- Ta2WMoC4 (space group Pmm2): r2SCAN meta-GGA formation energy -0.25 eV/atom
- LiSnBr3 (space group #11): rev-vdW-DF2 formation energy -1.29 eV/atom
- LuFClI (space group #160): rVV10 formation energy -2.72 eV/atom
- Ba3Sc2ZrS9 (space group #164): AM05 (remark: doubtful: it includes the strain energy of another functional's geometry) formation energy -1.68 eV/atom
- Mo2Si (space group #139): DFT (PBEsol) formation energy -0.24 eV/atom
- Pt3Si2 (space group #164): DFT-LDA formation energy -0.55 eV/atom
- ordered CuGa0.5Al0.5 (space group #12): r2SCAN meta-GGA formation energy -0.06 eV/atom
- BaRhAs2 (space group #166): DFT (PBEsol) formation energy -0.80 eV/atom
- TaN (space group #189): r²SCAN+D3(BJ) formation energy -1.41 eV/atom [expt.: TaN (phase not stated): formation enthalpy = -58.2 kcal/mol (298 K)]
- ordered ZnSnAs1.5Sb0.5 (space group #5): r2SCAN meta-GGA formation energy -0.21 eV/atom
- Sr3MgN (space group Pm-3m): HSE06 hybrid DFT formation energy -0.25 eV/atom
- SrMgPdGe2 (space group #119): DFT (PBEsol) formation energy -0.63 eV/atom
- Co6SiGe2 (space group #189): HSE06 hybrid DFT (remark: doubtful) formation energy -0.13 eV/atom
- ordered Hf0.25Zr0.75Se1.5Te0.5 (space group #156): HSE06+D3(BJ) formation energy -1.41 eV/atom
- Ir2AgAuSn8 (space group I4/mmm): r2SCAN meta-GGA formation energy -0.11 eV/atom
- NaPbH (space group #11): MS2 (remark: doubtful: it includes the strain energy of another functional's geometry) formation energy -0.05 eV/atom
- ordered Ga0.6Al0.4P0.8Sb0.2 (space group #160): r²SCAN+rVV10 formation energy -0.48 eV/atom
- GaAlB3N5 (space group #160): vdW-DF-C09 (remark: doubtful: it includes the strain energy of another functional's geometry) formation energy -1.15 eV/atom
- ordered In0.5Al2.5N2Sb (space group #146): TM formation energy -0.45 eV/atom
- LaCuO3 (space group Ama2): r2SCAN meta-GGA formation energy -2.24 eV/atom
- Au2AgGa (space group #139): r2SCAN meta-GGA formation energy -0.06 eV/atom
- TeAsBr (space group #156): PET-MAD-S 1.6+D3(BJ) (machine-learned potential) formation energy -0.35 eV/atom
- ordered MgSi0.5Ge0.5Bi2 (space group #82): DFT (PBEsol) formation energy 0.14 eV/atom
- Ca2RhAuN (space group #123): r²SCAN+D3(BJ)-ATM formation energy -0.83 eV/atom
- KLi2F3 (space group #139): DFT (PBEsol) formation energy -2.87 eV/atom
- BeHgPb2As4 (space group #121): HSE06 hybrid DFT formation energy -0.01 eV/atom
- ScTaO4 (space group #14): HSE06 hybrid DFT (remark: doubtful: it includes the strain energy of another functional's geometry) formation energy -3.32 eV/atom
- Hf4AgN2S (space group #187): HSE06 hybrid DFT formation energy -1.24 eV/atom
- BaSrZnAs2 (space group #36): r2SCAN meta-GGA formation energy -1.17 eV/atom
- SrMgAg2Zn2 (space group #164): r2SCAN meta-GGA formation energy -0.23 eV/atom
- Sr6SnO8 (space group Fm-3m): revTPSS (remark: doubtful: it includes the strain energy of another functional's geometry) formation energy -2.60 eV/atom
- HfPbSi2CGe3 (space group #8): DFT-LDA (remark: doubtful: it includes the strain energy of another functional's geometry) formation energy 0.32 eV/atom